Calculated properties

compound	symmetry	case	theory	lattice parameter a [Å]	c-axis lattice parameter [Å]	average distance from the dopant site to its 12 nearest neighbors [Å]	change in cell volume per atom [%]
RuCoNi	#107	point defect Cu_Ni, 1 out of 9	PBEsol	2.554	10.49	2.552	0.350